We ran r2SCAN on AlTaO4 (I41md) and found that its mass density is 7.30 g/cm3, its energy relative to the most stable decomposition products is 42 meV atom⁻¹ and its cohesion energy is 6.99 eV/atom. In the lab, AlTaO4 (alumotantite, Pbcn) shows a density of 7.47 g/cm³. We ran r²SCAN+rVV10 on Ir3Ge2Te (P21/c, monoclinic) and found that its mass density is 13.86 g/cm3, its energy relative to the most stable decomposition products is 103 meV atom⁻¹ and its cohesion energy is 5.77 eV/atom. When MgSe2 (Pnnm, orthorhombic) is calculated with r2SCAN, the mass density is 4.34 g/cm3, the energy relative to the most stable decomposition products is 40 meV atom⁻¹ and the cohesion energy is 3.21 eV/atom. When Ni4Nb2O9 (Pnna, orthorhombic) is calculated with r²SCAN+U, the mass density is 5.90 g/cm3 and the energy relative to the most stable decomposition products is 14 meV atom⁻¹.